DFT results

Task: estimate the HSE06-D3(BJ) on r²SCAN+rVV10 geometries result for a bilayer of PtSSe (Se-Pt-S from the bottom) on GaS in AbbA AbC stacking (sites lettered from the bottom, anions in capitals, strained to a common lattice) (remark: not checked against measurements; sensitive to the layer spacing, which this method didn't relax).
Answer: energy difference from the AbbA BcA-stacked bilayer 112.17 meV per unit cell

Q: What does rev-vdW-DF2 give for atomic I adsorbed on Ru/Si-terminated CsCl-type RuSi(110) precovered with 6.2 CO per nm² (surface cell area 0.97 nm²) (remark: this method missed its lab check on clean surfaces)?
A: The E_ads (negative if bound) is -2.61 eV and the coverage-induced change in adsorption energy from the clean surface (positive if weaker) is 0.12 eV.